DFT results

Formula, System, Functional, Remark, Shortest distance from the molecule's Si to the surface's Cl [Å]
Cl-terminated Si₀.₅Ge₀.₅(100)-(2×1) (one Cl per dimer atom), "SiHCl3 adsorbed, lateral cell area: 1.22 nm²", r²SCAN+rVV10, one random arrangement of the alloy, 3.69